Simulation summary

With DFT-r2SCAN, we obtain for an O atom (bonded to 1 In and 3 Ga; to 1 In and 2 Ga without the defect; 2.87 Å from the defect) at an O vacancy (charge +2; the missing O was bonded to 2 In and 2 Ga; nearest metals Ga at 2.0 Å, Ga at 2.3 Å, In at 2.5 Å, In at 2.5 Å and Ga at 3.0 Å) in amorphous InGaZnO4 (cooled at 3 K/ps) (remark: not checked against measurements; a learned potential made the glass; without the cell's charged background, about 0.2 eV higher per unit of positive charge; with the core hole its sign may differ) an initial-state O 1s core-level shift (CLS) from the mean O binding energy in the defect-free film of 0.78 eV and an initial-state oxygen 1s core-electron binding energy minus that of the same atom without the defect of 0.58 eV.